First-principles data

According to r²SCAN+rVV10 with HSE06 band edges, the orthorhombic MgTe2O5(110)/tetragonal CdSiAs2(101) interface has a valence band offset ΔE_v (positive if lower in CdSiAs2) of -1.56 eV and a conduction band offset ΔE_c (positive if lower in CdSiAs2) of 0.26 eV.
At the HSE06 level, the tetragonal ZnSiAs2(100)/tetragonal AlInP2(001) [zincblende (100)] interface, lattice match 4 (remark: not checked against measurements) shows a valence band offset ΔE_v (positive if lower in AlInP2) of 0.51 eV and a conduction band offset ΔE_c (positive if lower in AlInP2) of 0.02 eV.
According to r²SCAN+rVV10 with HSE06 band edges, the tetragonal InGaAs2(100) [zincblende (110)]/cubic CaTe(100) interface has a valence band offset ΔE_v (positive if lower in CaTe) of 0.45 eV and a conduction band offset ΔE_c (positive if lower in CaTe) of -1.02 eV.
In experiments on the interface of AlP with GaP (zincblende), the valence band offset is 0.55 eV (GaP's edge is the higher). According to r²SCAN+rVV10, the cubic AlP(100)/cubic GaP(100) interface, lattice match 2 has a valence band offset ΔE_v (positive if lower in GaP) of -0.61 eV.